First-principles data

compound; case; functional; remark; calculated reaction energy of the conversion reaction [eV]
bare m-ZrO2(-111) surface; reaction Zr* + NbCl5(g) → [1 Nb in Zr's place, with 1 Cl adsorbed]* + ZrCl4(g) at a top Zr atom (originally bonded to 6 O), surface unit cell of 1.33 nm²; rev-vdW-DF2//r²SCAN+rVV10; not checked against measurements; -0.99
bare amorphous HfO2; reaction Hf* + 2 AlCl3(g) → [2 Al in Hf's place, with 2 Cl adsorbed]* + HfCl4(g) at a top Hf atom (originally bonded to 5 O), 1.19 nm² cell; ωB97M-V//r²SCAN+rVV10; "not checked against measurements; one patch of a glass that a learned potential made; the new atom lies far from the old one's site"; -3.85